Calculated properties

formula & symmetry & theory & formation energy [eV/atom] \\
\hline
ScZnSn & Pnma & DFT-PBEsol & -0.49 \\